Calculated properties

HSE06 hybrid DFT run on half-Heusler HfIrSb (F-43m, #216) finished: theoretical VBM–CBM gap = 1.76 eV
HSE06 hybrid DFT run on Ba4Bi2Te (I-42d, #122) finished: theoretical VBM–CBM gap = 1.45 eV
r2SCAN meta-GGA run on SrCdGeS4 (I-4, #82) finished: theoretical VBM–CBM gap = 2.23 eV [lab value: SrCdGeS4 (orthorhombic, Ama2): band gap = 2.6 eV]
DD-r2SCANH with spin-orbit coupling run on NaLuO2 (C2/c, #15) finished: theoretical VBM–CBM gap = 7.06 eV
r2SCAN meta-GGA run on Rb7Al3O8 (I-4m2, #119) finished: theoretical VBM–CBM gap = 1.43 eV
r2SCAN meta-GGA run on Ba2PtTiO6 (Fm-3m, #225) finished: theoretical VBM–CBM gap = 1.27 eV
HSE06 hybrid DFT run on La2O2(SO4) (C2/c) finished: theoretical VBM–CBM gap = 6.80 eV [lab value: band gap = 5.3 eV (monoclinic)]
r2SCAN+rVV10 run on Zn3AsICl2 (Pm, #6) finished: theoretical VBM–CBM gap = 1.71 eV
HSE06 hybrid DFT run on K2ZnO2 (Ibam, #72) finished: theoretical VBM–CBM gap = 3.81 eV
DFT (PBE) run on β-MoGe2 (I4/mmm, #139) finished: theoretical VBM–CBM gap = 0.00 eV [lab value: MoGe2 (phase not stated): band gap = 0 eV (metallic, no gap)]
r2SCAN meta-GGA run on PuMgNi (Cmcm, #63) finished: theoretical VBM–CBM gap = 0.00 eV
HSE06 hybrid DFT run on La2ZnO4 (I4/mmm, #139) finished: theoretical VBM–CBM gap = 2.12 eV
DD-RSH-CAM with spin-orbit coupling run on Li2PbZrF8 (I-4, #82) finished: theoretical VBM–CBM gap = 8.95 eV
HSE06 hybrid DFT run on Tl2Si4O9 (C2, #5) finished: theoretical VBM–CBM gap = 4.15 eV
HSE06 hybrid DFT run on ordered CuI0.5Cl0.5 (P4/nmm, #129) finished: theoretical VBM–CBM gap = 2.57 eV
r2SCAN meta-GGA run on NdNiPbSn (Cmcm, #63) (remark: 4f levels left out) finished: theoretical VBM–CBM gap = 0.00 eV
DD-r2SCANH with spin-orbit coupling run on YOBr (R-3m, #166) finished: theoretical VBM–CBM gap = 5.93 eV
HSE06+D3 run on Tl5Se2Br (I4/mcm) finished: theoretical VBM–CBM gap = 0.35 eV
HSE06 hybrid DFT run on TaOI2 (C2/m, #12) finished: theoretical VBM–CBM gap = 1.68 eV
HSE06 hybrid DFT run on Zr3Tl2N2 (P63mc, #186) finished: theoretical VBM–CBM gap = 0.00 eV
DFT (PBE) run on HgTaS2 (P-6m2, #187) finished: theoretical VBM–CBM gap = 0.00 eV
HSE06 hybrid DFT run on LaRhO3 (R-3c) finished: theoretical VBM–CBM gap = 2.26 eV [lab value: LaRhO3 (Pnma): band gap = 1.6 eV]
HSE06 hybrid DFT run on CaTi2O4Cl2 (I4/mmm, #139) finished: theoretical VBM–CBM gap = 2.88 eV
HSE06 hybrid DFT run on LuGaGeO5 (Pbam) finished: theoretical VBM–CBM gap = 5.13 eV
r2SCAN meta-GGA run on HfCu4In (R-3m, #166) finished: theoretical VBM–CBM gap = 0.00 eV
r2SCAN meta-GGA run on MnCoAl4 (F222, #22) finished: theoretical VBM–CBM gap = 0.31 eV
HSE06 hybrid DFT run on KLiWO4 (P63, #173) finished: theoretical VBM–CBM gap = 6.18 eV
r2SCAN+rVV10 run on Ca3La8N9H2 (P-1, #2) finished: theoretical VBM–CBM gap = 0.00 eV
HSE06 hybrid DFT run on NaCaAs (Pnma, #62) finished: theoretical VBM–CBM gap = 1.85 eV
r2SCAN+rVV10 run on Mg(IO3)2 (P21) finished: theoretical VBM–CBM gap = 3.95 eV
r2SCAN+rVV10 run on low-pressure Mg3BN3 finished: theoretical VBM–CBM gap = 1.77 eV
TASK run on LiSrF3 (Pm-3m, #221) finished: theoretical VBM–CBM gap = 9.59 eV